{"compound": "MgCoGa3", "space_group": "Pnma, orthorhombic", "method": "r2SCAN", "λ_dip (reflectance) [nm]": 620, "R at the reflectance dip [%]": 54}
{"compound": "rutile CrO2", "space_group": "P42/mnm, tetragonal", "method": "r2SCAN+U", "ε_2 at 3 eV excluding the intraband (Drude) term": 1.3, "ε_2 at 5 eV excluding the intraband (Drude) term": 7.6}